First-principles data

| Crystal | Symmetry | Theory | Remark | net magnetization [Bohr magnetons per atom] |
|---|---|---|---|---|
| potassium bismuthate | Cmcm | hybrid DFT (HSE06) | - | 0.00 |
| Rb7InBr4F4 | R3m | DFT (r2SCAN) | - | 0.00 |
| LiScTe2 | P3m1 | DFT (r2SCAN) | - | 0.00 |
| black dioptase (copper(II) metasilicate) | R-3 | r²SCAN+U+rVV10 | - | 0.00 |
| LaHo3(OH)12 | P-6 | DFT (r2SCAN) | 4f moments left out | 0.00 |
| K4Ta2Se9 | P21/c | DFT (r2SCAN) | - | 0.00 |
| Cd27Te19Se8 | F-43m | r²SCAN+rVV10 | - | 0.00 |
| ZrTa4As | P4/nmm | DFT-PBEsol | - | 0.00 |
| LaWCoNiSi2 | P3m1 | DFT-PBEsol | - | 0.00 |
| CaMgS2 | R-3m | DFT (r2SCAN) | - | 0.00 |
| CuIn31P31I | R3m | r²SCAN+rVV10 | - | 0.00 |
| NaAlSe2 | C2/c | r²SCAN+rVV10 | - | 0.00 |